{"formula": "trigonal Ga3Al5N7P", "sg": "No. 156", "xc": "HISS", "computed HOMO-LUMO energy gap ΔEHL [eV]": 0.000}
{"formula": "YAB (YAl3B4O12)", "sg": "No. 155", "case": "Ge_B (site 1 of 2), 1/8 substitution", "xc": "GGA-PBEsol", "computed HOMO-LUMO energy gap ΔEHL [eV]": 0.777}
{"formula": "hexagonal GaTe", "sg": "P63/mmc", "case": "Co substituting for Te, 1 in 16", "xc": "HSE06+D3(BJ)", "computed HOMO-LUMO energy gap ΔEHL [eV]": 0.185, "net magnetic moment of the simulation cell (spin only) [Bohr magnetons]": 1, "largest single-site spin moment (m_max) [Bohr magnetons]": 1.994}
{"formula": "triclinic RbCrCl3", "sg": "No. 2", "case": "neutral Cl_i, supercell of 30 atoms", "xc": "HSE", "remark": "not the ground state", "computed HOMO-LUMO energy gap ΔEHL [eV]": 1.984, "net magnetic moment of the simulation cell (spin only) [Bohr magnetons]": 23, "largest single-site spin moment (m_max) [Bohr magnetons]": 3.598}
{"formula": "orthorhombic ordered PbSe0.6Te0.4", "sg": "No. 71", "case": "neutral Pb_Se (site 1 of 2), supercell of 30 atoms", "xc": "v2-sregTM", "computed HOMO-LUMO energy gap ΔEHL [eV]": 0.000}
{"formula": "monoclinic Ga2AlAsSb2", "sg": "No. 8", "case": "Mg_Al, 1/6 substitution", "xc": "optB88-vdW", "computed HOMO-LUMO energy gap ΔEHL [eV]": 0.000}
{"formula": "α-As2Te3", "sg": "C2/m", "case": "V substituting for Te (site 1 of 3), 8.33% V", "xc": "r2SCANh", "remark": "doubtful: the moment doesn't fit the electron count, so bands are partly filled on this k-mesh", "computed HOMO-LUMO energy gap ΔEHL [eV]": 0.000, "net magnetic moment of the simulation cell (spin only) [Bohr magnetons]": 2.5, "largest single-site spin moment (m_max) [Bohr magnetons]": 2.416}
{"formula": "chalcopyrite copper gallium selenide", "sg": "No. 122", "case": "Re_Cu, 1/8 substitution", "xc": "MS0", "computed HOMO-LUMO energy gap ΔEHL [eV]": 0.000}